Computed values

alpha-ThSi2-type lanthanum disilicide
functional: r2SCAN meta-GGA
density ρ: 4.94 g/cc
signed distance to the hull of all other phases (positive above): -13 meV per atom
atomization energy per atom: 5.13 eV atom⁻¹
density of states at the Fermi energy: 0.44 per eV per atom
experiment: density 5 g/cm³ (tetragonal, ThSi2 type)

Ti2CdN in P63/mmc
functional: r2SCAN meta-GGA
density ρ: 6.47 g/cc
signed distance to the hull of all other phases (positive above): -16 meV per atom
atomization energy per atom: 4.92 eV atom⁻¹
density of states at the Fermi energy: 0.48 per eV per atom

IrPtTe$_{3}$ in R-3m, rhombohedral
functional: r2SCAN+rVV10
density ρ: 10.78 g/cc
signed distance to the hull of all other phases (positive above): 50 meV per atom
atomization energy per atom: 4.57 eV atom⁻¹
density of states at the Fermi energy: 0.53 per eV per atom

SnZn$_{2}$SiN$_{4}$ in Pc, monoclinic
functional: r2SCAN meta-GGA
density ρ: 5.88 g/cc
signed distance to the hull of all other phases (positive above): 12 meV per atom
atomization energy per atom: 4.27 eV atom⁻¹